| crystal | space group | method | remark | formation enthalpy [eV atom⁻¹] |
|---|---|---|---|---|
| TlKS | Pnma | HSE06 | doubtful: it includes the strain energy of another functional's geometry | -0.8 |